Computed values

formula, space group, method, result
Tl3Pb2BiSe6, "C2/m, No. 12", r2SCAN+rVV10, resistivity–mean free path product along the worst axis 25.4 ×10⁻¹⁶ Ω m²
tungsten diarsenide, "Cmc21, No. 36", r2SCAN, L* value 74; CIE 1976 a* coordinate 3; b* (CIELAB color) 0.00; C* (CIELAB color) 3
PdPt3Au, "C2/m, No. 12", r2SCAN, theoretical electronic band gap 0.00 eV
Rb4N2Br3, C2/c, r2SCAN+rVV10, mean atoms-in-molecules (AIM) basin volume for Rb 29.0 Å3; mean atoms-in-molecules (AIM) basin volume for N 19.2 Å3; mean atoms-in-molecules (AIM) basin volume for Br 46.8 Å3
Na2LiBO3, C2, r2SCAN, electron DOS mass m_de 0.53 m_0; N_c at 300 K 9.7e+18 per cm³; energy offset of the second conduction band from the first 2.89 eV; hole mass 9.7 m_0; valence-band density-of-states effective mass 11 m_0; valence-band effective DOS at 300 K 8.6e+20 per cm³
MgNiRuIn, "F-43m, No. 216", r2SCAN, n(Ni 3d) per atom summed over filled states 9.0; DOS-weighted average of E − E_F over occupied Ni 3d states -1.50 eV; n(Ru 4d) per atom summed over filled states 7.8; DOS-weighted average of E − E_F over occupied Ru 4d states -1.58 eV; n(In 5s) per atom summed over filled states 1.2; DOS-weighted average of E − E_F over occupied In 5s states -6.34 eV
CoNi2Pt6, "P-1, No. 2", r2SCAN, NN Ni–Pt separation 2.62 angstrom; NN Co–Pt separation 2.65 angstrom
CaMn3(P2O7)2, "P21/c, No. 14", r2SCAN+U shifted to the HSE06 gap, zero-frequency electronic refractive index 1.67; optical dielectric constant 2.80; real refractive index (589 nm) 1.69; birefringence in the long-wavelength limit 0.009; birefringence value (Δn) at λ = 589 nm 0.010; V-number 68